First-principles data

With PET-OMat-S (machine-learned potential), we obtain for L21 MnCo2Si (+1% biaxial strain in the (001) plane, other dimensions held) a lowest ω_opt(Γ) (< 0 if imaginary) of 232.0 cm^-1.
Calculations on CsAlH4 [F-43m] with PBEsol yield a V/N of 20 A^3/atom.
Calculations on HfPd4Au [F-43m] with MACE-MPA-0 (machine-learned potential) yield a V/N of 17 A^3/atom.
With r2SCAN, we obtain for Ga5As4Sb [R3m] (remark: doubtful: the gap is so narrow that the bands may be crossed or inverted) a calculated E_gap of 0.0 eV.